Computed values

Crystal	Space group	Case	Functional	Remark	Result
tetragonal LaRhPdP$_2$	P4/nmm	-	OFR2	-	near-Fermi-level density of states (DOS, window half-width ≈ 0.2 eV) 0.394 states/eV per atom
ScPtAgZn	F-43m	-	SCAN+rVV10	-	near-Fermi-level density of states (DOS, window half-width ≈ 0.2 eV) 0.464 states/eV per atom; average Fermi velocity 6.942 10⁵ m/s
tetragonal La$_4$Zn$_2$O	I4/mmm	(001) surface, thickness t = 21.8 Å	HSE06	-	near-Fermi-level density of states (DOS, window half-width ≈ 0.2 eV) 0.522 states/eV per atom
tetragonal TiPtAuCu	I-4m2	-	r2SCAN	doubtful: the average over energy may be far from the value at the Fermi level itself, and can even change the other way	near-Fermi-level density of states (DOS, window half-width ≈ 0.2 eV) 0.702 states/eV per atom
CaRu2As2	I4/mmm	(100) surface, 8.3 Å film	PBEsol	-	near-Fermi-level density of states (DOS, window half-width ≈ 0.2 eV) 0.566 states/eV per atom
rhombohedral BaPb$_3$	R-3m	(0001) surface, thickness t = 5.7 Å	r2SCAN	-	near-Fermi-level density of states (DOS, window half-width ≈ 0.2 eV) 0.490 states/eV per atom
monoclinic SnSeTe	C2/m	(100) surface, thickness t = 17.5 Å	HSE06	-	near-Fermi-level density of states (DOS, window half-width ≈ 0.2 eV) 0.224 states/eV per atom
tetragonal NiCuAl$_2$	P4/mmm	(110) surface, thickness t = 8.2 Å	PBEsol	-	near-Fermi-level density of states (DOS, window half-width ≈ 0.2 eV) 0.366 states/eV per atom
TaVWSi6	Fmm2	(010) surface, 15.8 Å film	HSE06	-	near-Fermi-level density of states (DOS, window half-width ≈ 0.2 eV) 0.330 states/eV per atom
monoclinic CoPd$_2$	C2/m	(100) surface, thickness t = 9.7 Å	HSE06	doubtful: the cells may be in different spin or electronic states, so their differences needn't come from the stated change	near-Fermi-level density of states (DOS, window half-width ≈ 0.2 eV) 0.293 states/eV per atom; spin polarization near the Fermi level -24.90 %; maximum local spin moment 2.470 μ_B
cubic Hf$_2$MoPd	Fm-3m	(110) surface, thickness t = 6.9 Å	LDA	-	near-Fermi-level density of states (DOS, window half-width ≈ 0.2 eV) 0.968 states/eV per atom
HfRhSi	-	(100) slab, ~13 Å thick	HSE06	-	near-Fermi-level density of states (DOS, window half-width ≈ 0.2 eV) 0.399 states/eV per atom
cubic Cs$_2$NaTiBr$_6$	Fm-3m	-	LDA	-	near-Fermi-level density of states (DOS, window half-width ≈ 0.2 eV) 0.730 states/eV per atom; spin polarization near the Fermi level 100 %; maximum local spin moment 0.980 μ_B
ScHfAg	Pnma	(001) surface, 12.0 Å film	HSE06	-	near-Fermi-level density of states (DOS, window half-width ≈ 0.2 eV) 0.946 states/eV per atom
RuPdGa2	-	(110) film, about 9 Å thick, with In for the outermost Ga	v2-sregTM	-	near-Fermi-level density of states (DOS, window half-width ≈ 0.2 eV) 0.532 states/eV per atom
LaRhSi2	P21/m	(010) surface, 8.2 Å film	r2SCAN	-	near-Fermi-level density of states (DOS, window half-width ≈ 0.2 eV) 0.561 states/eV per atom
Ru2ZnAl3	P4/mmm	-	r2SCAN-L	-	near-Fermi-level density of states (DOS, window half-width ≈ 0.2 eV) 0.276 states/eV per atom
rhombohedral Mg$_4$Pd$_3$Au	R-3m	(11-20) surface, thickness t = 4.5 Å	PBEsol	doubtful	near-Fermi-level density of states (DOS, window half-width ≈ 0.2 eV) 0.398 states/eV per atom
AgCu9	P4/mmm	(101) surface, 5.1 Å film	HSEsol	doubtful: the k-mesh, or the interpolation on it, may be too coarse	near-Fermi-level density of states (DOS, window half-width ≈ 0.2 eV) 0.283 states/eV per atom
monoclinic Ge$_5$Te$_6$	C2/m	(110) surface, thickness t = 17.5 Å	PBEsol	doubtful: the cells may differ in a second way, such as a distortion that only some of them made, so their differences needn't come from the stated change	near-Fermi-level density of states (DOS, window half-width ≈ 0.2 eV) 0.384 states/eV per atom
trigonal Rh$_2$Pt	P-3m1	(0001) surface, thickness t = 6.6 Å	PBEsol	-	near-Fermi-level density of states (DOS, window half-width ≈ 0.2 eV) 2.027 states/eV per atom
BaSrCu$_2$Si$_2$	-	(11-20) slab, t ≈ 8 Å, outermost Ba atoms replaced with Cs	r2SCAN	-	near-Fermi-level density of states (DOS, window half-width ≈ 0.2 eV) 0.802 states/eV per atom
tetragonal Ir$_8$Pt	I4/mmm	(101) surface, thickness t = 3.5 Å	HSE06	-	near-Fermi-level density of states (DOS, window half-width ≈ 0.2 eV) 0.619 states/eV per atom
tetragonal VRh$_3$Ga$_2$	P4/mmm	(110) surface, thickness t = 8.0 Å	HSE06	-	near-Fermi-level density of states (DOS, window half-width ≈ 0.2 eV) 0.428 states/eV per atom
tetragonal BaRh$_2$Zn$_2$	I4/mmm	(100) surface, thickness t = 11.2 Å	HISS	doubtful	near-Fermi-level density of states (DOS, window half-width ≈ 0.2 eV) 0.288 states/eV per atom
tetragonal BaNbRhAs$_2$	I-4m2	(100) surface, thickness t = 10.2 Å	r2SCAN+SOC	-	near-Fermi-level density of states (DOS, window half-width ≈ 0.2 eV) 0.516 states/eV per atom
tetragonal FeCo$_2$Pt	I-4m2	(100) surface, thickness t = 7.2 Å	HSE06	-	near-Fermi-level density of states (DOS, window half-width ≈ 0.2 eV) 0.287 states/eV per atom; spin polarization near the Fermi level -29.08 %; maximum local spin moment 3.484 μ_B
monoclinic Co$_2$Ge$_3$	C2/c	(010) surface, thickness t = 4.9 Å	HSE06	-	near-Fermi-level density of states (DOS, window half-width ≈ 0.2 eV) 0.335 states/eV per atom
monoclinic HfTa$_2$SnSe$_8$	P2/m	2D form, layer number N = 1	r2SCAN+rVV10	-	near-Fermi-level density of states (DOS, window half-width ≈ 0.2 eV) 0.213 states/eV per atom
Au4Cu5Zn	C2/m	-	r2SCAN+SOC	-	near-Fermi-level density of states (DOS, window half-width ≈ 0.2 eV) 0.283 states/eV per atom
ZrCuGa	Pnma	(010) surface, 8.3 Å film	LDA	-	near-Fermi-level density of states (DOS, window half-width ≈ 0.2 eV) 0.901 states/eV per atom
SrAuP	I-4m2	(100) surface, 4.3 Å film	r2SCAN+SOC	doubtful	near-Fermi-level density of states (DOS, window half-width ≈ 0.2 eV) 0.333 states/eV per atom